Calculated properties

[GGA-PBEsol] H-terminated Si(110) (apart from the reaction site), band of the rock of SiH3 bonded to Ge (2 modes per cell) at the reacting site after the step SiH4(g) → SiH3* + H* (at two bonded surface atoms (bare Ge and bare Ge)), supercell cross-section 1.3 nm² (remark: not checked against measurements; the product may have lower forms; rough, from few k-points): integrated IR absorption intensity per cell, summed over both in-plane polarisations = 5.9 km/mol
[rev-vdW-DF2] amorphous SiO2 with 4.1 OH per nm², band of the bend of OH bonded to Si (mixed with the Si-O stretch of OH bonded to Si; motion of the slab's own bonds; the lower in wavenumber of 2 such; one mode per cell) at the reacting site before the step O-H* + SiH2I2 → O-SiH2I* + HI, 1.5 nm² cell (remark: not checked against measurements; one small patch, and a learned potential made the glass; less sure, as it couples to atoms that were held): per-cell infrared absorption intensity for light polarized normal to the surface = 20 km/mol